Simulation summary

formula  space group  functional  result
LiNbPtZn  F-43m  PBEsol+DMFT  maximum PM-phase persistent d-shell moment 0.000 μB; largest instantaneous d-shell magnetic moment 1.782 μB
Sc₂InN₃  Immm  r²SCAN  E_form -1.4 eV per atom